Computed values

PbIn2NpCl8 (space group P2/m, No. 10) | r2SCAN+rVV10 | net magnetic moment: 0.25 μB per atom
Zr3CoNiRhAl3 (space group P-6, No. 174) | DFT-r2SCAN | net magnetic moment: 0.07 μB per atom
Li2AcNpF8 (space group I-4, No. 82) | DFT-r2SCAN | net magnetic moment: 0.00 μB per atom
C4H4CuN3O3 (space group Pnma, No. 62) | r2SCAN+rVV10 | net magnetic moment: 0.00 μB per atom
TiVMn (space group Imma, No. 74) | DFT-r2SCAN | net magnetic moment: 0.09 μB per atom
MoCl5 (molybdenum pentachloride) (space group P-1, No. 2) | r2SCAN+U+rVV10 | net magnetic moment: 0.17 μB per atom
MnNiSb4 (space group P2/m, No. 10) | DFT-r2SCAN | net magnetic moment: 0.00 μB per atom
Na2FeH2F8 (space group C2/m, No. 12) | r2SCAN+U | net magnetic moment: 0.31 μB per atom
AmAt2·2H2O (space group C2/c, No. 15) | DFT-r2SCAN | net magnetic moment: 0.78 μB per atom
Rb3KHg2F9 (space group P-3m1, No. 164) | DFT-r2SCAN | net magnetic moment: 0.07 μB per atom
CdMn2Cl6 (space group P-31m) | r2SCAN+U+rVV10 | net magnetic moment: 0.00 μB per atom
Rb2YNpTe4 (space group P2/m, No. 10) | r2SCAN+rVV10 | net magnetic moment: 0.00 μB per atom